Formula & System & Method & Remark & Result \\
\hline
isolated neutral Cr–Xe atom pair & lowest state found, E(AB) − E(A) − E(B) & scalar-relativistic LDA & not checked against measurements & interaction energy at a separation of 0.3 Å 8133.0 eV; interaction energy at a separation of 0.35 Å 5499.5 eV; interaction energy at a separation of 0.4 Å 3870.8 eV; interaction energy at a separation of 0.45 Å 2799.2 eV; interaction energy at a separation of 0.5 Å 2031.8 eV; interaction energy at a separation of 0.6 Å 1100.0 eV \\
isolated neutral Au–Au diatomic system & lowest state found, E(AB) − E(A) − E(B) & scalar-relativistic LDA & not checked against measurements & interaction energy at a separation of 1.6 Å 22.55 eV; interaction energy at a separation of 1.8 Å 6.711 eV; interaction energy at a separation of 2 Å 0.115 eV; interaction energy at a separation of 2.2 Å -2.339 eV; interaction energy at a separation of 2.4 Å -2.978 eV \\
isolated neutral Pd–In atom pair & lowest state found, E(AB) − E(A) − E(B) & scalar-relativistic Hartree-Fock & not checked against measurements & interaction energy at a separation of 0.35 Å 8726.4 eV; interaction energy at a separation of 0.4 Å 6009.1 eV; interaction energy at a separation of 0.45 Å 4333.8 eV; interaction energy at a separation of 0.5 Å 3221.9 eV; interaction energy at a separation of 0.6 Å 1843.5 eV; interaction energy at a separation of 0.7 Å 1054.1 eV \\
isolated neutral Fe–Se atom pair & lowest state found, E(AB) − E(A) − E(B) & scalar-relativistic r2SCAN & not checked against measurements & interaction energy at a separation of 0.25 Å 9200.2 eV; interaction energy at a separation of 0.3 Å 6025.2 eV; interaction energy at a separation of 0.35 Å 4099.6 eV; interaction energy at a separation of 0.4 Å 2771.9 eV; interaction energy at a separation of 0.45 Å 1937.0 eV; interaction energy at a separation of 0.5 Å 1400.9 eV \\
an isolated pair of neutral Rh and Lu atoms & lowest electronic state found, relative to the separate atoms & scalar-relativistic LDA & not checked against measurements & interaction energy at a separation of 0.8 Å 602.5 eV; interaction energy at a separation of 0.9 Å 349.8 eV; interaction energy at a separation of 1 Å 205.3 eV; interaction energy at a separation of 1.1 Å 121.3 eV; interaction energy at a separation of 1.2 Å 71.13 eV; interaction energy at a separation of 1.3 Å 40.39 eV \\
isolated neutral Mn–Xe atom pair & lowest state found, E(AB) − E(A) − E(B) & scalar-relativistic LDA & not checked against measurements & interaction energy at a separation of 0.7 Å 650.0 eV; interaction energy at a separation of 0.8 Å 405.0 eV; interaction energy at a separation of 0.9 Å 259.8 eV; interaction energy at a separation of 1 Å 166.3 eV; interaction energy at a separation of 1.1 Å 107.4 eV; interaction energy at a separation of 1.2 Å 71.92 eV \\
isolated neutral F–Mn atom pair & lowest state found, E(AB) − E(A) − E(B) & scalar-relativistic MP2 & not checked against measurements & interaction energy at a separation of 0.9 Å 48.25 eV; interaction energy at a separation of 1 Å 29.26 eV; interaction energy at a separation of 1.1 Å 16.84 eV; interaction energy at a separation of 1.2 Å 8.102 eV; interaction energy at a separation of 1.3 Å 2.753 eV; interaction energy at a separation of 1.4 Å -0.488 eV \\
isolated neutral As–Cs atom pair & lowest state found, E(AB) − E(A) − E(B) & scalar-relativistic Hartree-Fock & not checked against measurements & interaction energy at a separation of 2.2 Å 3.902 eV; interaction energy at a separation of 2.4 Å 2.415 eV; interaction energy at a separation of 2.6 Å 1.090 eV; interaction energy at a separation of 2.8 Å 0.361 eV \\